DFT results

According to r2SCAN+rVV10, SOCl2/β-Si3N4(0001) with 6.0 NH2 and 6.0 NH per nm² (coverage 0.67 × 10¹⁴ cm⁻², molecular state) has a shortest non-bonded adsorbate S to surface N distance of 2.91 Å, a largest change in S-Cl bond length on adsorption of 0.054 Å and a largest change in S-O bond length on adsorption of 0.003 Å.